First-principles data

## BaLiB9O15 (R3c, #161)
HSE results
computed VBM–CBM gap: 7.45 eV